First-principles data

| Crystal | Space group | System | Method | Remark | Result |
|---|---|---|---|---|---|
| isolated Co adatom on one Cu layer pseudomorphic with Pt(111) | - | - | transition-state theory on RPBE with r2SCAN+rVV10's prefactor | not checked against measurements; it's partly embedded in the top layer; the added element's arrangement is assumed; the prefactor is assumed, and may be tenfold off | exchange rate per path with a surface atom at 25 °C 5.3e+09 s⁻¹; exchange rate per path with a surface atom at 100 °C 2e+10 s⁻¹; exchange rate per path with a surface atom at 250 °C 9.6e+10 s⁻¹ |
| Nb | Im-3m | Cr on Nb's site next to a vacancy of Nb, in the lowest form on its migration path | RPBE | the same calculation in PBEsol missed its lab check | lowest eigenvalue of the elastic dipole tensor (positive for lattice expansion) -15.0 eV; middle principal value of the elastic dipole tensor Pij (positive = expands the crystal) -15.0 eV; largest eigenvalue of the defect force-dipole tensor (positive when the defect expands the lattice) -14.2 eV |